Calculations on the reaction Si2H6* → SiH3SiH2* + H* on Si-terminated tetragonal MoSi2(112) precovered with 16.9 F per nm² (1.24 nm² cell) with optB88-vdW//rev-vdW-DF2 (remark: not checked against measurements; the surface itself rearranges; the layer rearranges into a higher form than its reference, and a lower one may exist; the layer has a lower arrangement that the search missed; may include a further rebuilding of the surface) yield a reaction energy (each species adsorbed separately) of 0.55 eV.